| Compound | Space group | System | Method | Formation energy [eV/atom] |
|---|---|---|---|---|
| In<sub>2</sub>GaSe<sub>3</sub> | P1 | atomically thin sheet, 1-layer-thick film | r²SCAN+D3(BJ) | -0.61 |